{"formula": "carbon dangling bond (three silicon neighbors) with added fluorine near the interface between SiO2 and the (11-20) face of 4H-SiC", "case": "4H-SiC side, 0.9 Å from interface no. 2", "xc": "r²SCAN", "remark": "one site in one model; a lower structure may be missing; the passivant doesn't stay bonded at the defect; the defect moves or rebonds away from this site; its rebonding leaves an atom further out short of a bond; its depth differs with its charge; the same calculation in HSE06 missed its lab check", "transition level above valence band of 4H-SiC (-1/-2) [eV]": 2.42}